First-principles data

At the WC level, TiTaPtAl3 (space group Amm2) shows a density of states within about 0.4 eV of the Fermi level of 0.486 states/eV per atom.
At the HSE06 hybrid DFT level, a Hf substitutional on Sc (Hf_Sc) in Sc2PdAu (space group P4/mmm) (substitution level 1/16) shows a density of states within about 0.4 eV of the Fermi level of 0.531 states/eV per atom.
At the r²SCAN+D3(BJ) level, a neutral In antisite on the Hf site (In_Hf) (14-fold site) in Hf6PtIn2 (space group P-62m) (simulation box of 27 atoms) shows a density of states within about 0.4 eV of the Fermi level of 0.740 states/eV per atom.
According to HISS, Sc2PtNiZn4 (space group Amm2) has a density of states within about 0.4 eV of the Fermi level of 0.372 states/eV per atom.
According to DFT-LDA, a sheet of Nb3Se2 (remark: doubtful) has a density of states within about 0.4 eV of the Fermi level of 0.460 states/eV per atom.
According to DFT-LDA, the neutral O interstitial (O_i) in RuI3 (ruthenium triiodide) (space group P63/mcm) (simulation box of 24 atoms) (remark: doubtful: the cells may differ in a second way, such as a distortion that only some of them made, so their differences needn't come from the stated change) has a density of states within about 0.4 eV of the Fermi level of 0.712 states/eV per atom.
According to HSE06 hybrid DFT, Se substituting for Al in NiAs-type AlAs (space group P63/mmc) (1 in 18) has a density of states within about 0.4 eV of the Fermi level of 0.158 states/eV per atom.
At the r2SCAN meta-GGA level, a C substitutional on N (C_N) (site 2 of 4) in ordered Ta0.25Nb1.75N (space group P3m1) (substitution level 1/16) shows a density of states within about 0.4 eV of the Fermi level of 0.418 states/eV per atom.
At the HSE06 hybrid DFT level, Sr2Rh4AgSb3 (space group P-4m2) shows a density of states within about 0.4 eV of the Fermi level of 0.494 states/eV per atom.
At the SOGGA level, Cd substituting for In (site 2 of 2) in ZrPt12In3 (space group P4/mmm) (1 in 6) shows a density of states within about 0.4 eV of the Fermi level of 0.595 states/eV per atom.
At the r²SCAN-L level, an In substitutional on Ir (In_Ir) in RuIrNi2Al4 (space group R-3m) (substitution level 1/4) shows a density of states within about 0.4 eV of the Fermi level of 0.476 states/eV per atom.
According to optB86b-vdW, Mg2ScPd (space group Cmcm) has a density of states within about 0.4 eV of the Fermi level of 0.660 states/eV per atom.
According to BEEF-vdW, a N substitutional on B (N_B) in RuB (ruthenium monoboride) (space group P-6m2) (12.5% N substitution) has a density of states within about 0.4 eV of the Fermi level of 0.350 states/eV per atom.
At the HSE03 level, a neutral O interstitial in HfZrAg (space group P4/nmm) (24-atom cell) shows a density of states within about 0.4 eV of the Fermi level of 0.679 states/eV per atom.
According to OFR2, a neutral S vacancy (V_S) in HfZrTaS6 (space group P312) (simulation box of 27 atoms) has a density of states within about 0.4 eV of the Fermi level of 0.425 states/eV per atom.
At the DFT (PBEsol) level, TiPt9Cu2 (space group P4/mmm) shows a density of states within about 0.4 eV of the Fermi level of 0.878 states/eV per atom.